First-principles data

Compound	System	Functional	Result
third transition state in the aqueous cleavage of the Si-O bond of Si(OH)3-OSi(OH)3 (a cluster model of SiO2) by water	2 further explicit waters, in pure water, associative path; at this point: Si-O breaks and H transfer	B3LYP-D4/C-PCM	Si–O(leaving group) distance 1.872 Å; imaginary frequency (absolute value) 364 cm^-1
transition state in the aqueous cleavage of the Si-O bond of Si(CH3)3-OSiH3 (a cluster model of a low-k organosilicate) by H2PO4⁻	3 further explicit waters, etchant at 1 mol/L, direct path with no adduct; at this point: Si-O forms and Si-O breaks	B3LYP-D4/C-PCM	Si–O(leaving group) distance 2.487 Å; imaginary frequency (absolute value) 117 cm^-1; d(Si–O) of the forming bond 1.792 Å; ∠(forming bond, bond to LG) 170 degrees
first intermediate in the aqueous cleavage of the Si-O bond of Si(OH)3-OH by acetic acid	3 further explicit waters, etchant at 1 mol/L, associative path; at this point: adduct	B3LYP-D4/C-PCM	Si–O(leaving group) distance 1.662 Å
second transition state in the aqueous cleavage of the Si-O bond of SiF3-OSi(CH3)3 (a cluster model of a silylated oxide or low-k film) by F⁻	3 further explicit waters, etchant at 1 mol/L, associative path; at this point: Si-O forms	B3LYP-D4/C-PCM	Si–O(leaving group) distance 1.635 Å; imaginary frequency (absolute value) 70 cm^-1; d(Si–O) of the forming bond 2.989 Å; ∠(forming bond, bond to LG) 178 degrees
intermediate of the gas-phase reaction Hf(CH3O)3Cp + Si(NH2)4 → Hf(CH3O)2(NH2)Cp + Si(NH2)3(OCH3)	singlet, with both the old and the new bonds; second reactant: a molecular model of an amino group; surface modeled: silicon nitride	ωB97X-D3(BJ)	r(Si–O) for the bond made in the reaction 1.89 Å; bond order (Mayer) of the Si–O bond formed on going from reactants to products 0.64
the second transition state in the aqueous cleavage of the Si-O bond of Si(OSiH3)(OH)2-OH (a cluster model of SiO2) by F⁻	3 further explicit waters, etchant at 1 mol/L, associative path; at this point: Si-O breaks and 2 H transfers	B3LYP-D4/C-PCM	Si–O(leaving group) distance 2.129 Å; imaginary frequency (absolute value) 185 cm^-1
the fifth transition state in the aqueous cleavage of the Si-O bond of SiF3-OB(OH)3⁻ (a cluster model of borosilicate glass) by water (helped by H3PO4)	3 further explicit waters, etchant at 1 mol/L, associative path; at this point: Si-O breaks	B3LYP-D4/C-PCM	Si–O(leaving group) distance 2.992 Å; imaginary frequency (absolute value) 54 cm^-1
first intermediate in the aqueous cleavage of the Si-O bond of Si(OH)3-OSi(OH)3 (a cluster model of SiO2) by HF2⁻ with NH4⁺	3 further explicit waters, etchant at 1 mol/L, its parts already together, associative path; at this point: adduct	B3LYP-D4/C-PCM	Si–O(leaving group) distance 1.707 Å; Si–F distance to the incoming group 1.748 Å; angle subtended at the central atom by the added group and the leaving group 178 degrees
first transition state in the aqueous cleavage of the Si-O bond of SiF3-OPO(OH)2 (a cluster model of phosphosilicate glass) by HF2⁻	3 further explicit waters, etchant at 1 mol/L, associative path; at this point: Si-O forms and H transfer	B3LYP-D4/C-PCM	Si–O(leaving group) distance 1.607 Å; imaginary frequency (absolute value) 142 cm^-1; d(Si–O) of the forming bond 2.348 Å; ∠(forming bond, bond to LG) 83 degrees
third transition state in the aqueous cleavage of the Si-O bond of SiF3-OSi(OH)3 (a cluster model of SiO2) by HF with acetic acid	3 further explicit waters, etchant at 1 mol/L, its parts already together, associative path; at this point: H transfer	B3LYP-D4/C-PCM	Si–O(leaving group) distance 1.854 Å; imaginary frequency (absolute value) 324 cm^-1
gas-phase reaction Si(CH3)3(OCH3) + Si(OH)2(OSiH3)2 → Si(CH3)3(OSi(OH)(OSiH3)2) + CH3OH	second reactant: a molecular model of a geminal silanol; surface modeled: silica	ωB97X-D3(BJ)	bond length r(Si–O) (reactant 1, reacting bond) 1.66 Å; Mayer bond order in reactant 1 of the Si–O bond involved in the reaction 1.12; Hirshfeld stockholder charge of the first reactant's silicon atom 0.43 e; length of the reacting H–O bond in the second reactant 0.96 Å; second-reactant Mayer bond order for the H–O bond that undergoes reaction 0.93
intermediate 2 of the aqueous Si(OSiH3)2(OH)-OSiH3 + HF reaction (Si-O bond breaking, cluster model of SiO2)	3 further explicit waters, etchant at 1 mol/L, associative path; at this point: adduct	B3LYP-D4/C-PCM	Si–O(leaving group) distance 1.940 Å; Si–F distance to the incoming group 1.687 Å; angle subtended at the central atom by the added group and the leaving group 176 degrees
second intermediate in the aqueous cleavage of the Si-O bond of Si(OSiH3)2Cl-OSiH3 (a cluster model of SiO2) by water	3 further explicit waters, in pure water, associative path; at this point: adduct	B3LYP-D4/C-PCM	Si–O(leaving group) distance 1.758 Å
second intermediate in the aqueous cleavage of the Si-O bond of Si(OSi(OH)3)2F-OSi(OH)3 (a cluster model of SiO2) by water	3 further explicit waters, in pure water, associative path; at this point: adduct	B3LYP-D4/C-PCM	Si–O(leaving group) distance 1.670 Å
second transition state of Si-O bond breaking during aqueous etching of SiO2 with H2SO4 (modeled by the Si(OSiH3)3-OH cluster)	3 further explicit waters, etchant at 1 mol/L, its parts already together, associative path; at this point: Si-O breaks and H transfer	B3LYP-D4/C-PCM	Si–O(leaving group) distance 2.206 Å; imaginary frequency (absolute value) 85 cm^-1
first transition state in the aqueous cleavage of the Si-O bond of Si(CH3)2(OSi(CH3)3)-OSi(CH3)3 by OH⁻	3 further explicit waters, etchant at 1 mol/L, associative path; at this point: Si-O forms	B3LYP-D4/C-PCM	Si–O(leaving group) distance 1.727 Å; imaginary frequency (absolute value) 125 cm^-1; d(Si–O) of the forming bond 2.237 Å; ∠(forming bond, bond to LG) 180 degrees
second transition state of Si-O bond breaking during aqueous etching of SiO2 with HCl (modeled by the SiF3-OSiH3 cluster)	3 further explicit waters, etchant at 1 mol/L, its parts already together, associative path; at this point: H transfer	B3LYP-D4/C-PCM	Si–O(leaving group) distance 1.698 Å; imaginary frequency (absolute value) 91 cm^-1
the gas-phase reaction SiCl(CH3)3 + Si(OOH)(OSiH3)3 → Si(CH3)3(OOSi(OSiH3)3) + HCl	second reactant: a molecular model of a hydroperoxide; surface modeled: silica	ωB97X-D3(BJ)	interatomic distance R(Si-O) of the newly created bond in the first product 1.70 Å; BO_Mayer(Si–O) of the new bond in product 1 0.92; q(Si) at the reaction center of product 1 (Hirshfeld) 0.44 e; H-Cl bond length in the second product (bond formed by the reaction) 1.28 Å; Mayer bond order of the new H-Cl bond in the second product 0.99
second transition state in the aqueous cleavage of the Si-O bond of Si(OSiH3)2(SiH3)-OSiH3 (a cluster model of silicon's native oxide) by HF with H3O⁺	3 further explicit waters, etchant at 1 mol/L, its parts already together, associative path; at this point: Si-O breaks	B3LYP-D4/C-PCM	Si–O(leaving group) distance 2.242 Å; imaginary frequency (absolute value) 63 cm^-1
first intermediate in the aqueous cleavage of the Si-O bond of Si(OH)3-OSiH3 (a cluster model of SiO2) by two HF	3 further explicit waters, etchant at 1 mol/L, its parts already together, associative path; at this point: adduct	B3LYP-D4/C-PCM	Si–O(leaving group) distance 1.766 Å; Si–F distance to the incoming group 1.740 Å; angle subtended at the central atom by the added group and the leaving group 179 degrees
first transition state in the aqueous cleavage of the Si-O bond of Si(OH)3-OSO2OH (a cluster model of SiO2 in sulfuric acid) by H3PO4	3 further explicit waters, etchant at 1 mol/L, associative path; at this point: Si-O forms	B3LYP-D4/C-PCM	Si–O(leaving group) distance 1.694 Å; imaginary frequency (absolute value) 112 cm^-1; d(Si–O) of the forming bond 2.113 Å; ∠(forming bond, bond to LG) 86 degrees
the first intermediate in the aqueous cleavage of the Si-O bond of Si(OSiH3)(OH)2-OH (a cluster model of SiO2) by HF2⁻	3 further explicit waters, etchant at 1 mol/L, associative path; at this point: adduct	B3LYP-D4/C-PCM	Si–O(leaving group) distance 1.692 Å; Si–F distance to the incoming group 1.759 Å; angle subtended at the central atom by the added group and the leaving group 89 degrees
gas-phase transition state leading from Si(CH3)3(OCH3) and cyclic OSiH2OSiH2OSiH2OSiH2 to Si(CH3)3(OSiH2OSiH2OSiH2OSiH2OCH3)	singlet path; second reactant: a molecular model of a siloxane ring of four Si; surface modeled: silica	ωB97X-D3(BJ)	Si-O distance (longer forming bond) 1.88 Å; Si-O Mayer bond order (longer forming bond) 0.60
reactant-side complex (Si(CH3)3(OCH3) + SiH3OH → Si(CH3)3(OSiH3) + CH3OH, gas phase)	singlet; second reactant: a molecular model of a lone silanol, in its smallest model; surface modeled: silica	ωB97X-D3(BJ)	r(Si–O) of the scissile bond 1.68 Å; bond order (Mayer) of the Si–O bond broken on going from reactants to products 0.99; r(H–O) of the scissile bond 0.98 Å; bond order (Mayer) of the H–O bond broken on going from reactants to products 0.92; r(Si–O) for the bond made in the reaction 3.83 Å; bond order (Mayer) of the Si–O bond formed on going from reactants to products 0.00